Calculated properties

compound  case  method  remark  shift of the onset of the O K-edge absorption (relative to the same atom without the defect) [eV]  shift of the centroid of the O K-edge absorption (relative to the same atom without the defect) [eV]
amorphous InGaZnO4 (a-InGaZnO4)  O atom (of a hydroxyl; neighbours In at 2.10 Å (which has 6 O), In at 2.14 Å (5 O); H at 0.995 Å; 1.0 Å from the defect) at interstitial H (charge +1; as a hydroxyl; nearest metals Zn at 2.6 Å, In at 2.6 Å, Ga at 2.6 Å, In at 2.7 Å and Zn at 2.8 Å)  r2SCAN with a full core hole  such values missed their lab check; a learned potential made the glass; includes a lasting rearrangement of the glass  1.20  1.03